First-principles data

We ran PET-OMat-S+D3(BJ) (machine-learned potential) on Ge₃SiO₈ (R3̄) and found that its volume per atom is 8.5 Å³/atom.